Cu$_{3}$TiZn$_{4}$ in P4/mmm, No. 123, Cu-site Ag (Ag$_\text{Cu}$) (site 2 of 3), sublattice concentration 1/12
functional: SevenNet-l3i5 (machine-learned potential)
remark: doubtful: it relaxed to a cell whose proportions differ from the given one's by over 8%
substitutional energy: 0.24 eV

Cu$_{2}$InPd$_{3}$ in C2/m, No. 12, In-site Cd (Cd$_\text{In}$), sublattice concentration 1/6
functional: r²SCAN
length of lattice vector a: 4.170 Å
cell parameter along the b axis: 12.52 Å
cell length c: 6.682 Å
mean dopant-site bond length (CN = 14): 2.904 Å
relative change in volume per atom: -0.142 %